- C diffusion along the Cu(111)/O-terminated α-quartz SiO2(0001) coincidence interface, periodic interface cell with 4:1 surface cells, 0° between the lattices, SiO2 strain 2.8% × 2.8%: RPBE (remark: the same calculation in r2SCAN missed its lab check; an idealized interface) carbon interstitial migration energy in the [-101] direction 0.42 eV, carbon interstitial migration energy in the [1-21] direction 0.42 eV